First-principles data

## HfO2 (Pca2₁) doped with Si at 6.25% of the cation sublattice, (111) epitaxial film, -1% biaxial strain, alloy modeled by one Hf30Si2O64 SQS
r2SCAN+rVV10 results
mean Born effective charge of Si: 4.24 e
mean Born effective charge of Hf: 5.18 e
mean Born effective charge of O: -2.56 e